YCuZn2 [Cmcm] by r2SCAN meta-GGA -> absorption cross section per unit volume of a small sphere in water from 400 to 700 nm 15 μm²/μm³, absorption cross section per unit volume of a small sphere in water from 700 to 1350 nm 6.2 μm²/μm³